## Pa3Si (Pm-3m)
r2SCAN results
net magnetization: 0.00 μ_B/atom

## marcasite-type ruthenium diphosphide
r2SCAN results
net magnetization: 0.00 μ_B/atom

## Cs2AgNdBr6 (Fm-3m)
r²SCAN+rVV10 results
remark: 4f moments left out
net magnetization: 0.00 μ_B/atom

## RhSbAs (P2_1/c)
r2SCAN results
net magnetization: 0.00 μ_B/atom

## Ca9Fe2N8 (C2/m)
r2SCAN results
net magnetization: 0.00 μ_B/atom

## Cu6Fe2SnS8 (P-4m2)
r2SCAN results
net magnetization: 0.00 μ_B/atom

## Ti5Si2N3 (R-3m)
r2SCAN results
net magnetization: 0.00 μ_B/atom

## Pd4P (Pm)
r2SCAN results
net magnetization: 0.00 μ_B/atom

## Ho3Tl4 (R-3)
r2SCAN results
remark: 4f moments left out
net magnetization: 0.00 μ_B/atom

## MgIn2S4 (Imma)
r2SCAN results
net magnetization: 0.00 μ_B/atom

## Ti2MoIn (P4/mmm)
r2SCAN results
net magnetization: 0.00 μ_B/atom

## Sr2La2O5 (Cmce)
r2SCAN results
net magnetization: 0.00 μ_B/atom

## Y4AsTe3 (Cmmm)
PBEsol results
net magnetization: 0.00 μ_B/atom

## Sm5Zn (Cmcm)
r2SCAN results
remark: 4f moments left out
net magnetization: 0.00 μ_B/atom

## La2InGa2 (Cmmm)
r2SCAN results
net magnetization: 0.00 μ_B/atom

## HgBeTe2 (I-42d)
HSEsol results
net magnetization: 0.00 μ_B/atom